Within r²SCAN, P-doped Σ9 (114)[1-10] symmetric tilt grain boundary of fcc Cu (segregation site: most open Cu, boundary area per solute atom = 1.08 nm²) (remark: this method missed its lab check) is found to have an E_seg relative to a substitutional site in bulk Cu (negative if bound) of 0.17 eV.